Calculated properties

Compound  Space group  Method  Result
scandium tin nitride (Sc6Sn2N)  P-3m1, No. 164  PBEsol  density of states within about 0.2 eV of the Fermi level 1.238 states/eV per atom; shear modulus (Hill average) 54.55 GPa; Young's modulus (Hill average) 134.7 GPa; elastic constant C11 162.6 GPa; elastic constant C12 48.75 GPa; elastic constant C13 45.06 GPa
HgMgSi2Sb4  I-4, No. 82  r2SCAN  elastic constant C13 39.91 GPa; elastic constant C33 66.75 GPa; elastic constant C44 32.93 GPa; Poisson's ratio (Hill average) 0.290; longitudinal speed of sound in a polycrystal 3.962 km/s; transverse speed of sound in a polycrystal 2.153 km/s